First-principles data

Li2VO3 (C2/m) by r²SCAN+U => r2SCAN+U full-QHA orientation-averaged linear expansion coefficient α_L(300 K) 19.8 ×10⁻⁶ K⁻¹, degree of cancellation of the positive thermal expansivity contribution by negative-γ phonon modes at T = 300 K (Hubbard-corrected r2SCAN) 0.00 %, mismatch between 17 × 10⁻⁶/K and the mean linear thermal expansion at 300 K by r2SCAN+U 1.0 10⁻⁶/K